Simulation summary

crystal	space group	theory	result
orthorhombic In₃TeS₂Cl₃	Cmc2₁, No. 36	r2SCAN+rVV10 with the gap of HSE06, with independent particles	film's extinction coefficient k at 193 nm 1.42; film's refractive index n at 193 nm 2.25
orthorhombic BeCoSbS₂	Pca2₁, No. 29	r2SCAN+rVV10	bulk modulus 112 GPa